Calculated properties

formula & space group & system & theory & remark & result & measured \\
\hline
β-Ga2O3 & C2/m & Si on Ga's site next to interstitial O, charge +1, on the Ga site with 4 O at 1.84 to 1.87 Å and the O site with 3 Ga at 1.84 to 1.94 Å, atom: Si with 4 O at 1.63 to 1.65 Å, part of the defect & HSE06 ΔSCF on r²SCAN geometries & such values missed their lab check; the frozen core may make Si's shifts 10 to 20% too large & core-level Si 2p binding-energy shift (relative to Si on Ga's site at charge +1) 0.14 eV & - \\
gas-phase dissociative ionization e⁻ + Si(OH)2(OMe) → Si(OH)(OMe) + OH⁺ + 2 e⁻ & - & - & PBE0-D3(BJ)//ωB97X-D3(BJ) & not checked against measurements & thermochemical threshold energy at 0 K 16.37 eV & - \\
solid Mo(C5H4tBu)2(S2) & - & molecular solid, P21/c, 4 f.u. per primitive cell & PBE0-D4//rev-vdW-DF2 & the same calculation in rev-vdW-DF2 missed its lab check on differences between like compounds & static sublimation energy (no vibrations) 129.8 kJ/mol; sublimation enthalpy at 298 K (estimated as the static energy minus 2RT) 124.9 kJ/mol; D4 dispersion part of the static sublimation energy 124.7 kJ/mol & - \\
interstitial H near the interface of HfO2/SiO2 on Si0.75Ge0.25(001) strained to Si & - & 0.6 Å into the amorphous SiO2 from interface 4, the lower (001) face of Si0.75Ge0.25 against SiO2, bonded to 2 Si at charge +1, bonded to 1 Si at charge -1 & r2SCAN & one site in one model; one charge is only metastable; a lower state of another sort isn't counted; its depth differs with its charge; the same calculation in HSE06 missed its lab check & transition level above valence band of Si0.75Ge0.25 (0/-1) -0.04 eV & - \\
reaction Mo(CO)5(N2)⁺(g) → Mo(CO)5(g) + N2⁺(g) & - & - & ωB97M-V//ωB97X-D3(BJ) & not checked against measurements; far from the other functionals & dissociation energy at 0 K 8.99 eV & - \\
aniline adsorbed on dried amorphous SiO2, with strained, exposed Si and 1.4 free OH per nm² & - & molecular adsorption, coverage 0.69 nm⁻² & RPA@PBEsol//r²SCAN+rVV10 & the same calculation in CCSD(T)-corrected RPA+rSE missed its lab check; one small patch, and a learned potential made the glass; the surface is metastable, as it has a lower form & adsorption energy (negative if bound) -1.69 eV & - \\
neutral Fe atom interacting with a neutral Pd atom in vacuum & - & lowest electronic state found, relative to the separated-atom limit & scalar-relativistic MP2 & not checked against measurements; far from CCSD(T), as second order isn't enough & interaction energy (1.4 Å apart) 15.75 eV & - \\
neutral Mg atom interacting with a neutral Co atom in vacuum & - & lowest electronic state found, relative to the separated-atom limit & scalar-relativistic PBE0 & not checked against measurements & interaction energy (1 Å apart) 52.73 eV; interaction energy (1.1 Å apart) 33.17 eV; interaction energy (1.2 Å apart) 21.56 eV; interaction energy (1.3 Å apart) 14.50 eV; interaction energy (1.4 Å apart) 9.936 eV; interaction energy (1.5 Å apart) 6.854 eV & - \\
AlN in the NaCl (B1) structure containing 33.3% gallium on the metal sites & - & relaxed lattice parameters and positions (zero stress), one Al$_{32}$Ga$_{16}$N$_{48}$ SQS, no configurational averaging & r²SCAN+rVV10 & - & effective coordination number of Al 6.0; mean bond length of Al 2.035 Å; effective coordination number of Ga 6.0; mean bond length of Ga 2.073 Å; effective coordination number of N 6.0; mean bond length of N 2.047 Å & - \\
amorphous InZnO_x (In/Zn = 5/1) & - & O atom (bonded to 3 In and 1 Zn at 2.03 to 2.18 Å), undefected host, quenched structure no. 2 & HSE06 on r²SCAN geometries & such values missed their lab check; a learned potential made the glass & quadrupole coupling C_Q of ¹⁷O -1.51 MHz & - \\
zinc-blende Ge$_{0.5}$Si$_{0.5}$ & - & point defect Mn$_\text{Ge}$ & r2SCAN & - & distance from the Mn atom to its nearest neighbour, Si (charge +1) 2.40 Å; displacement of the Mn atom from the lattice site (charge +1) 0.13 Å; distance from the Mn atom to its nearest neighbour, Si (charge 0) 2.39 Å; displacement of the Mn atom from the lattice site (charge 0) 0.02 Å; distance from the Mn atom to its nearest neighbour, Si (charge -1) 2.37 Å; displacement of the Mn atom from the lattice site (charge -1) 0.05 Å & - \\
gaseous Nb(N(CH3)2)5 & - & 10 Pa in a N$_2$ background of 100 Pa & unimolecular rate theory on ωB97M(2)//PBE0-D3(BJ) & the same calculation in ωB97M-V missed its lab check on main-group rates & log10 of an upper bound on the total one-step unimolecular decomposition rate in s⁻¹ (100 °C) -5.1; log10 of an upper bound on the total one-step unimolecular decomposition rate in s⁻¹ (200 °C) -1.1; log10 of an upper bound on the total one-step unimolecular decomposition rate in s⁻¹ (300 °C) 1.4; log10 of an upper bound on the total one-step unimolecular decomposition rate in s⁻¹ (400 °C) 3.3; temperature at which an upper bound on the total one-step unimolecular decomposition rate reaches 0.01 s⁻¹ 175 °C & - \\
C15 Al$_2$Y & - & - & r2SCAN & - & lattice constant a 7.855 Å & a = 7.86 Å (MgCu2 type (C15)) \\
Al_Ga with added H near the a-HfO$_2$/a-InGa$_3$Zn$_2$O$_8$ interface & - & 1.1 Å into the a-InGa$_3$Zn$_2$O$_8$ from interface 1 & TASK & one site in one model; shallow levels aren't counted & stable charge across the gap of amorphous InGa3Zn2O8 1 e & - \\
SiCl2F2 adsorbed on Si-terminated C49-TiSi2(021) (axes a < c < b) & - & - & RPBE//rev-vdW-DF2 & the same calculation in rev-vdW-DF2 missed its lab check & adsorption energy (negative if bound) 0.14 eV; formation energy (against HF(g), SiH4(g), HCl(g) and H2(g)) -3.55 eV & - \\
zinc-blende AlP & F-43m & O on P's site, charge -1, O relaxed off the site, no free-carrier scattering & r²SCAN + T-matrix and Boltzmann transport & this method missed its lab check on dopants that give free carriers; the defect's scattering is probably a little low & threshold defect concentration (lowering the lattice thermal conductivity at 300 K by 10%) 6.9e+18 cm⁻³; threshold defect concentration (lowering the lattice thermal conductivity at 300 K by 50%) 8.4e+19 cm⁻³ & - \\